First-principles data

[DFT (PBE)] anatase-type SnO2, +2.4% equibiaxial strain in (001): calculated smallest direct gap = 1.865 eV; vs observed: unstrained SnO2 (rutile, P42/mnm): band gap 3.5 eV
[HSE06@PBE] ZnMg2CdTe4 (Cm): calculated smallest direct gap = 2.178 eV
[PBE0@PBE] BiOI, sheet: calculated smallest direct gap = 3.688 eV
[GW (G0W0 from PBE)] AlYO3 (R32): calculated smallest direct gap = 6.246 eV